According to DFT-r2SCAN, RuPO4 (space group Cmcm) has a shear modulus μ of 62.6 GPa, an E-modulus of 163 GPa, a Poisson's coefficient ν of 0.30, a crystal density of 4.97 g/cm³, a modulus of hydrostatic compression of 124 GPa and a universal anisotropic index of 0.67.
At the DFT-r2SCAN level, Pt5ScP (space group P4/mmm) shows a shear modulus μ of 78.1 GPa, an E-modulus of 210 GPa, a Poisson's coefficient ν of 0.34, a crystal density of 16.1 g/cm³, a modulus of hydrostatic compression of 225 GPa and a universal anisotropic index of 0.75.